Calculated properties

crystal, theory, remark, result
Cr(110)/Al-terminated V2AlC(0001), r2SCAN+rVV10, -, work of separation 3.95 J/m²; work of adhesion Wad (at most 2γ_metal) 3.95 J/m²; angle of contact 75 deg; film–substrate separation 2.28 Å
YZn(110) deposited on AlInAs2(100) [zincblende (110)], r2SCAN+rVV10, this method failed a lab check: work of separation, work of separation 1.78 J/m²
R-3m Sb(0001) on Pnma LaFeO3(110), r2SCAN+rVV10, this method failed a lab check: work of separation, work of separation 0.33 J/m²
ZnSe(110) deposited on GaF3(10-14), r2SCAN+rVV10, -, work of separation 0.66 J/m²; shortest distance across the interface 2.04 Å; interface dipole Δ -1.90 eV
Re(0001)/CaZrO3(001), r2SCAN+rVV10, this method failed a lab check: a work of adhesion's change between two substrates, work of separation 1.68 J/m²; work of adhesion Wad (at most 2γ_metal) 1.68 J/m²; angle of contact 119 deg
RbAu(110) deposited on As2Te3(201), r2SCAN+rVV10, -, work of separation 0.47 J/m²; shortest distance across the interface 2.69 Å; interface dipole Δ -1.57 eV
hexagonal Co(0001) deposited on trigonal La2O3(0001), r2SCAN+rVV10, this method failed a lab check: work of separation, work of separation 1.36 J/m²
I-42d CuAlTe2(110) on R-3m Sb2Te3(0001), r2SCAN+rVV10, -, work of separation 0.18 J/m²; shortest distance across the interface 2.90 Å; interface dipole Δ 0.45 eV
Fm-3m YSb(100) on Fm-3m TmN(100), r2SCAN+rVV10, this method failed a lab check: work of separation, work of separation 0.74 J/m²
RuSb2(110) deposited on ZrS3(001), r2SCAN+rVV10, -, work of separation 0.32 J/m²; shortest distance across the interface 3.13 Å; interface dipole Δ -0.55 eV
Ti2AlC(0001) deposited on As(0001), r2SCAN+rVV10, -, work of separation 3.21 J/m²; shortest distance across the interface 2.51 Å; work function difference (Ti2AlC minus As) 0.30 eV
tetragonal PbTiO3(100) deposited on TbNiSb(100), r2SCAN+rVV10, -, work of separation 1.61 J/m²; shortest distance across the interface 1.83 Å; interface dipole Δ -0.20 eV
RuAl(110) deposited on tetragonal PbTiO3(100), r2SCAN+rVV10, this method failed a lab check: work of separation, work of separation 1.86 J/m²
TaSe3(10-1) deposited on Ba2ZnN2(101), r2SCAN+rVV10, this method failed a lab check: work of separation, work of separation 0.67 J/m²
CoSi(111) deposited on Sm(0001), r2SCAN+rVV10, -, work of separation 3.96 J/m²; shortest distance across the interface 2.76 Å; work function difference (CoSi minus Sm) 1.51 eV
BaZrO3(110) deposited on SrIn2P2(10-10), r2SCAN+rVV10, -, work of separation 0.80 J/m²; shortest distance across the interface 2.17 Å; interface dipole Δ 0.12 eV
rhombohedral MoS2(0001) deposited on Ag2ZnSiS4(010), r2SCAN+rVV10, -, work of separation 0.29 J/m²; shortest distance across the interface 3.14 Å; interface dipole Δ -0.03 eV
monoclinic Ga2O3(100) deposited on TiPtGe(100), r2SCAN+rVV10, -, work of separation 0.89 J/m²; shortest distance across the interface 2.27 Å; interface dipole Δ -0.12 eV
ZnO(10-10) deposited on RbAlF4(100), r2SCAN+rVV10, -, work of separation 0.87 J/m²; shortest distance across the interface 1.90 Å; interface dipole Δ -0.16 eV
Co2MnAl(100) deposited on Ba2ZrO4(001), r2SCAN+rVV10, this method failed a lab check: work of separation, work of separation 1.53 J/m²
CoSi(110) deposited on CaAg(111), r2SCAN+rVV10, -, work of separation 2.12 J/m²; shortest distance across the interface 2.47 Å; work function difference (CoSi minus CaAg) 1.92 eV
K3OI(100) deposited on AlInP2(100) [zincblende (110)], r2SCAN+rVV10, -, work of separation 1.12 J/m²; shortest distance across the interface 1.69 Å; interface dipole Δ -2.23 eV
TaAs(001) deposited on Bi2OS2(001), r2SCAN+rVV10, this method failed a lab check: work of separation, work of separation 0.81 J/m²
WC(11-20) deposited on CaO(100), r2SCAN+rVV10, this method failed a lab check: work of separation, work of separation 1.25 J/m²
I-42d ZnGeAs2(110) on I-42d ZnSnAs2(110), r2SCAN+rVV10, -, work of separation 1.61 J/m²; minimum film–substrate interatomic distance 2.45 Å; interface dipole Δ 0.11 eV
Fm-3m DyH2(111) on I41/amd TbAsO4(100), r2SCAN+rVV10, this method failed a lab check: work of separation, work of separation 0.98 J/m²
Cr(110)/Ru-terminated RuSi(111), r2SCAN+rVV10, -, work of separation 4.03 J/m²; work of adhesion Wad (at most 2γ_metal) 4.03 J/m²; angle of contact 73 deg; film–substrate separation 1.95 Å
Pmmn CuTe(001) on P21 Te2O5(100), r2SCAN+rVV10, this method failed a lab check: work of separation, work of separation 0.45 J/m²
P-3m1 PtTe2(0001) on Imma MgB7(001), r2SCAN+rVV10, this method failed a lab check: work of separation, work of separation 1.11 J/m²
Ni3Se2(10-11) deposited on As2Se3(010), r2SCAN+rVV10, this method failed a lab check: work of separation, work of separation 0.54 J/m²
TbHg(100) deposited on Hf5Si3(10-10), r2SCAN+rVV10, -, work of separation 2.82 J/m²; shortest distance across the interface 2.88 Å; work function difference (TbHg minus Hf5Si3) -0.50 eV
Nb5B6(010) deposited on BaZnOS(010), r2SCAN+rVV10, this method failed a lab check: work of separation, work of separation 1.46 J/m²